DFT results

formula	symmetry	system	theory	remark	result
HfTa2C3	Immm, orthorhombic	boron at the carbon position (B_C) (site 1 of 2), in-plane biaxial strain of -1.5%, (001) orientation (pseudocubic {110}), 1-in-15 substitution	DFT (PBEsol)	doubtful: it includes the strain energy of another functional's geometry	substitution energy 0.50 eV
Ta3Ge2Si4(0 0 1) surface	C2, monoclinic	d_slab = 13.3 Å	DFT (PBE)	-	γ_surf 1.97 J/m²